[PBEsol] monoclinic FeCo4Ge (C2/m): shortest distance between two atoms = 2.428 Å
[r2SCAN] monoclinic Ca3Ni2Sn4 (C2/m): shortest distance between two atoms = 2.512 Å
[r2SCAN] monoclinic InAuNiSn (C2/m): shortest distance between two atoms = 2.605 Å
[r2SCAN] alpha-Li2IrO3 (C2/m): shortest distance between two atoms = 1.979 Å
[HSE06] monoclinic ordered Ga0.2Al0.8As0.4Sb0.6 (Cm): shortest distance between two atoms = 2.475 Å
[HSE06] Ba2SbSnP (P21/m): shortest distance between two atoms = 2.563 Å
[HSE06] In3Al2P3Sb2 (Cm): shortest distance between two atoms = 2.382 Å
[HSE06] monoclinic ordered Ga0.6Al0.4As0.6Sb0.4 (Cm): shortest distance between two atoms = 2.462 Å
[HSE06] Tl2ZrCl4Br2 (C2/m): shortest distance between two atoms = 2.463 Å
[HSE06] monoclinic ordered In0.4Al0.6As (Cm): shortest distance between two atoms = 2.449 Å
[HSE06] monoclinic Pb6S5Te (P2/m): shortest distance between two atoms = 2.960 Å
[PBEsol] trigonal MnFeCoNi (11-20) surface (P3m1), 7.3 Å film (remark: doubtful): shortest distance between two atoms = 2.300 Å
[r2SCAN] monoclinic Ag2SiTe3 (Cc): shortest distance between two atoms = 2.486 Å
[r2SCAN] Ba2SrReO6 (C2/m): shortest distance between two atoms = 1.913 Å
[r2SCAN] monoclinic Pt5Ge (C2/m): shortest distance between two atoms = 2.489 Å
[r2SCAN] Li2S (P63/mmc), (11-20) surface, 5.8 Å film (remark: doubtful): shortest distance between two atoms = 2.168 Å